Calculated properties

crystal, space group, system, functional, remark, result
ScBiAl₂O₆, "R3, #146", "germanium substitutional on bismuth (Ge_Bi), 1-in-4 replacement", PBEsol0, -, calculated HOMO-LUMO gap 2.244 eV; net μ_spin per cell 1 μB; highest spin moment of any atom 0.335 μB
tetradymite-type Sb₂SeTe₂, -, -, HSE06@PBE, "doubtful: the step to a band edge, which was taken from another method's bands, may not hold here", calculated HOMO-LUMO gap 0.000 eV
rhombohedral FeF₃, "R3̄c, #167", "neutral interstitial lithium atom (Liᵢ), 32-atom simulation cell, +1.5% equibiaxial strain parallel to (0001)", PBE, -, calculated HOMO-LUMO gap 0.000 eV
In₂Al₂AsSb₃, "Pmm2, #25", "titanium substitutional on indium (Ti_In) (next to 2 As and 2 Sb), 1-in-8 replacement", r2SCAN, -, calculated HOMO-LUMO gap 0.442 eV
Hg₆S₃Se₂Te, "P3m1, #156", "neutral sulfur on the selenium site (S_Se) (site 1 of 2), 36-atom supercell", PBE+D4, -, calculated HOMO-LUMO gap 0.000 eV
ScN, "I4/mmm, #139", "germanium substitutional on nitrogen (Ge_N), 12.5% Ge doping, -3% biaxial strain in the (001) plane", PBEsol, -, calculated HOMO-LUMO gap 0.000 eV
In6SbAs2P3, P31m, "Sn substituting for In (next to 2 As, 1 P and 1 Sb), 1 in 18", PBE, -, calculated HOMO-LUMO gap 0.000 eV
In3GaAl2Sb6, P3m1, "neutral In-on-Sb antisite (next to 4 Al), 36-atom cell", PBEsol, -, calculated HOMO-LUMO gap 0.000 eV